DFT results

Formula; Space group; System; Method; Remark; Result
W2Mo2SeTe7; Pm; -1% biaxial strain in the (001) plane; PBE+D3(BJ); -; "density of states within about 0.4 eV of the Fermi level 0.327 states/eV per atom; energy relative to the unstrained cell 1.869 meV/atom; mean in-plane stress, positive in tension -1.308 GPa"
BiTaSe4; P-6m2; -1.5% biaxial strain in the (0001) plane; WC; -; density of states within about 0.2 eV of the Fermi level 0.742 states/eV per atom
Al2FeLa3O9; P4/mmm, No. 123; -; LDA; -; "density of states within about 0.4 eV of the Fermi level 0.191 states/eV per atom; spin polarisation near the Fermi level -45.59 %"
TiSiO4; Cmmm, No. 65; under biaxial strain of +1.6% in the (001) plane; GW (G0W0@LDA); -; calculated band gap 2.79 eV
MoTi; R-3m, No. 166; -; LDA; doubtful: it includes the strain energy of another functional's geometry; energy relative to the Cmmm structure 265.4 meV/atom
BiSbI6; -; sheet; LDA; -; electron affinity 3.89 eV
Ga4BAs2Sb3; R3m; -; PBEsol; doubtful; density of states within about 0.2 eV of the Fermi level 0.035 states/eV per atom
TiAsCl; P3m1; +2% biaxial strain in the (0001) plane; PBE+D3(BJ); -; strain normal to the (0001) plane -0.893 %
Sb3GaSe2Te4; -; sheet; PBE; -; electron affinity 4.31 eV
HfTi3NbN5; R3m; +1% biaxial strain in the (0001) plane, other dimensions held; PBE; -; "mean distance to the nearest neighbour 2.172 Å; shortest distance from Hf to its first shell of neighbours 2.223 Å; longest distance from Hf to its first shell of neighbours 2.229 Å"
LiAgS; Cmcm, No. 63; under biaxial strain of +2% in the (010) plane; LDA; -; "energy relative to the unstrained cell 1.652 meV/atom; mean in-plane stress, positive in tension 0.846 GPa"
Co9Fe; Amm2, No. 38; -; PET-OMat-S (machine-learned potential); -; volume 10.8 Å³/atom